Computed values

r²SCAN gives a Va_C^{0} center in C4Ta3Ti (Pm-3m) (site 3d at 0.5 0 0, C-rich) a unrelaxed formation energy of 1.29 eV and a change of net moment of 0.0 μB.

r²SCAN+rVV10 with HSE06 band edges gives Sm on Ag's site in K2AgSbS4 (Pnn2) (site 2a at 0 0 0.51, in the growth that favours it most) (remark: further charges may be stable) a formation energy with Fermi level at valence band top (charge +2) of 1.02 eV, a formation energy with Fermi level at valence band top (charge +1) of 1.82 eV and a formation energy with Fermi level at valence band top (charge 0) of 2.68 eV.

r²SCAN gives Va_O–H_i in tetragonal rutile stannic oxide a metastable transition level above valence band (+3/+2) of 1.11 eV.

HSE gives a (001)-oriented Ba2O7Si2Zn surface (C2/c) (top layer half a layer of ZnO, then O, from the bulk band edges) an ionization energy of 7.77 eV.

r²SCAN+rVV10 gives the (110) surface of MgCdTe2 (Pmc21) (ending in MgCdTe2 over MgCdTe2) a surface energy of 0.38 J/m2.

r²SCAN predicts that a (101)-oriented C4Hf4Nb surface (I4/m) (top layer Hf, then C, Hf and C) has an outer atoms move out from slab middle (Hf) of -0.15 Å.

r²SCAN+rVV10 on a learned potential's paths gives As_i diffusion in ordered GaSb0.25As0.75 (P-43m) (path: the easiest that leads in all three directions) a migration barrier in all three directions of 0.62 eV.

HSE predicts that a H_i center in Al6F21NaRb2 (C2) (remark: further charges may be stable; By its imaginary polar vibration the perfect crystal would distort at 0 K, and these numbers are for the undistorted form) has a transition level above valence band (+1/-1) of 6.94 eV and a transition level below conduction band (+1/-1) of 2.63 eV.

HSE predicts that the (110) surface of MgGe2O5 (C2/c) (ending in O over MgGeO, from the bulk band edges) has an electron affinity of 4.04 eV.

r²SCAN with HSE06 band edges predicts that an As_Se center in chalcopyrite silver aluminum diselenide (in the growth that favours it most) has a formation energy with Fermi level at valence band top (charge 0) of 0.97 eV and a formation energy with Fermi level at valence band top (charge -1) of 2.17 eV.

r²SCAN predicts that a (001)-oriented Ag5AuY6 surface (Cmmm) (top layer 3 Y, then Ag2Au) has a work function of 3.27 eV.

r²SCAN predicts that the (110) surface of La8Ir5Pd (I-4) (ending in Ir over La) has a work function of 2.78 eV.